HSE06 with independent particles gives LuBi3O6 (R3) (wavelength: 193) a linear absorption coefficient at a wavelength of 193 nm from HSE06 hybrid-functional bands of 88.34 per μm, an ε∞ (HSE06-IPA) of 5.25 and a constringence from HSE06 hybrid-functional bands of 17.6.
HSE06 with independent particles predicts that the thallium manganese bromide TlMnBr3 (No. 63) (wavelength: 193) has a linear absorption coefficient at a wavelength of 193 nm from HSE06 hybrid-functional bands of 100.30 per μm, an ε∞ (HSE06-IPA) of 4.42 and a constringence from HSE06 hybrid-functional bands of 20.8.
HSE06 with independent particles predicts that the sodium silver fluoride NaAgF4 (No. 140) (wavelength: 193) has a linear absorption coefficient at a wavelength of 193 nm from HSE06 hybrid-functional bands of 97.13 per μm, an ε∞ (HSE06-IPA) of 2.82 and a constringence from HSE06 hybrid-functional bands of 17.5.
HSE06 with independent particles predicts that the iridium gallium silicide IrGaSi6 (No. 148) (wavelength: 193) has a linear absorption coefficient at a wavelength of 193 nm from HSE06 hybrid-functional bands of 188.82 per μm and an ε∞ (HSE06-IPA) of 19.27.
HSE06 with independent particles predicts that Li3LuAt6 (C2/m) (wavelength: 193) has a linear absorption coefficient at a wavelength of 193 nm from HSE06 hybrid-functional bands of 104.44 per μm, an ε∞ (HSE06-IPA) of 4.80 and a constringence from HSE06 hybrid-functional bands of 16.1.
HSE06 with independent particles predicts that the tantalum niobium oxide TaNbO5 (No. 9) (wavelength: 193) has a linear absorption coefficient at a wavelength of 193 nm from HSE06 hybrid-functional bands of 88.11 per μm, an ε∞ (HSE06-IPA) of 4.77 and a constringence from HSE06 hybrid-functional bands of 25.6.
HSE06 with independent particles predicts that Bi8SiF6 (No. 1) (wavelength: 193) has a linear absorption coefficient at a wavelength of 193 nm from HSE06 hybrid-functional bands of 115.50 per μm and an ε∞ (HSE06-IPA) of 11.18.
HSE06 with independent particles gives BaLa2MnTeS4 (No. 140) (wavelength: 193) a linear absorption coefficient at a wavelength of 193 nm from HSE06 hybrid-functional bands of 118.98 per μm and an ε∞ (HSE06-IPA) of 6.38.